We ran ωB97M-V without VV10//ωB97X-D3(BJ) on gaseous TaO(OMe)3 (name: trimethoxooxotantalum) and found that its dipole moment is 1.13 D.

When HCl adsorption complex on hydroxylated α-Al₂O₃(0001) (5.1 terminal OH/nm², 5.1 bridging OH/nm²) (not dissociated, surface concentration 0.73E14 cm-2) is calculated with r2SCAN+rVV10 (remark: at best metastable, as a reacted form is lower in r2SCAN+rVV10), the deformation energy of the surface is 0.02 eV, the deformation energy of the adsorbate is 0.00 eV, the interaction energy of the deformed adsorbate and surface is -0.25 eV, the nonlocal dispersion term of the adsorption energy is -0.11 eV, the zero-point energy change on adsorption is 0.05 eV and the highest harmonic wavenumber of the adsorbate is 2922 cm-1.